Simulation summary

Mn substituting for Mo at the tetragonal MoSi2(110)/Ta-terminated WC-type TaN(0001) coincidence interface, one solute per 0.71 nm² of interface, lattice-matched at 4:9 surface cells with a 0.1° twist, mismatch strain of 2.8% and 2.5% taken up by TaN; r²SCAN (remark: not checked against measurements; an idealized interface, with no sites tried inside the TaN; the host has moments that may be an artifact; the conductor would break within itself first); free-surface segregation energy (substitutional, bulk MoSi2 reference, solute on the MoSi2 fracture face, negative = binding) -1.38 eV